Simulation summary

DFT-LDA run on TaWMo2C4 in P3m1, +2% biaxial strain in the (0001) plane finished: electronic DOS in a window of about ±0.2 eV centered on the Fermi energy = 0.331 states/eV per atom, strain energy = 18.64 meV per atom, direction-averaged in-plane stress σip (positive for tension) = 15.10 GPa
r2SCAN meta-GGA run on FeO2Pd in #166 (remark: doubtful: the cell may not be fully relaxed) finished: electronic DOS in a window of about ±0.2 eV centered on the Fermi energy = 0.531 states/eV per atom, mean Fermi speed = 2.969 10⁵ m/s, spin polarization near the Fermi level = 13.70 %, maximum spin magnetic moment on a single atom = 3.910 μ_B
AM05 run on Ba2CoS6U in #225 finished: electronic DOS in a window of about ±0.2 eV centered on the Fermi energy = 0.834 states/eV per atom, spin polarization near the Fermi level = 94.91 %, maximum spin magnetic moment on a single atom = 0.601 μ_B
r2SCAN meta-GGA run on CoCu3Ni4 in #123 finished: electronic DOS in a window of about ±0.2 eV centered on the Fermi energy = 0.853 states/eV per atom, spin polarization near the Fermi level = -55.54 %, maximum spin magnetic moment on a single atom = 1.986 μ_B
optB86b-vdW+U run on BiGd4S4Sb in #123 finished: electronic DOS in a window of about ±0.2 eV centered on the Fermi energy = 0.538 states/eV per atom, spin polarization near the Fermi level = -6.51 %, maximum spin magnetic moment on a single atom = 6.876 μ_B
r2SCAN+SOC run on fluorite-type PtSn2, (111)-plane biaxial strain: -1.5% finished: electronic DOS in a window of about ±0.2 eV centered on the Fermi energy = 0.318 states/eV per atom, mean Fermi speed = 8.311 10⁵ m/s, strain energy = 3.767 meV per atom, direction-averaged in-plane stress σip (positive for tension) = -1.864 GPa
HSE06 hybrid DFT run on Mg6MnAs2 in P-62m finished: electronic DOS in a window of about ±0.2 eV centered on the Fermi energy = 0.215 states/eV per atom, spin polarization near the Fermi level = -78.33 %, maximum spin magnetic moment on a single atom = 4.242 μ_B
r2SCAN meta-GGA run on TiPd2 in I4/mmm, at 20 GPa finished: electronic DOS in a window of about ±0.2 eV centered on the Fermi energy = 0.584 states/eV per atom, mean Fermi speed = 3.718 10⁵ m/s
WC run on VMnFe4 in F-43m (remark: doubtful) finished: electronic DOS in a window of about ±0.2 eV centered on the Fermi energy = 0.906 states/eV per atom, spin polarization near the Fermi level = -18.75 %, maximum spin magnetic moment on a single atom = 3.534 μ_B
rVV10+SOC run on Mg4FeSTe4 in I-4 finished: electronic DOS in a window of about ±0.2 eV centered on the Fermi energy = 0.498 states/eV per atom, maximum spin magnetic moment on a single atom = 3.194 μ_B, largest single-atom μ_orb (magnitude) = 0.138 μ_B
r2SCAN meta-GGA run on Au3Ca2In2Pd in #156, (0001)-plane biaxial strain: +2% finished: electronic DOS in a window of about ±0.2 eV centered on the Fermi energy = 0.452 states/eV per atom, strain energy = 7.783 meV per atom, direction-averaged in-plane stress σip (positive for tension) = 2.796 GPa
DFT-LDA run on Fe5Pt in #12, ferromagnetic order finished: electronic DOS in a window of about ±0.2 eV centered on the Fermi energy = 0.954 states/eV per atom, spin polarization near the Fermi level = -21.52 %, maximum spin magnetic moment on a single atom = 2.625 μ_B
GGA-PBEsol run on Hg2SbZr in #119, (001)-plane biaxial strain: -2.4% finished: electronic DOS in a window of about ±0.2 eV centered on the Fermi energy = 0.435 states/eV per atom, mean Fermi speed = 4.912 10⁵ m/s, strain energy = 14.11 meV per atom, direction-averaged in-plane stress σip (positive for tension) = -4.654 GPa
HSE06 hybrid DFT run on AgMgPt3Si in #160 finished: electronic DOS in a window of about ±0.2 eV centered on the Fermi energy = 0.224 states/eV per atom
DFT-LDA run on MgLa3O in Pm-3m, at 0.5 GPa finished: electronic DOS in a window of about ±0.2 eV centered on the Fermi energy = 0.797 states/eV per atom
PBEsol+SOC run on CoMn2Si in #216, in the Mn2CoZn lattice (remark: doubtful) finished: electronic DOS in a window of about ±0.2 eV centered on the Fermi energy = 0.866 states/eV per atom, maximum spin magnetic moment on a single atom = 3.053 μ_B, largest single-atom μ_orb (magnitude) = 0.046 μ_B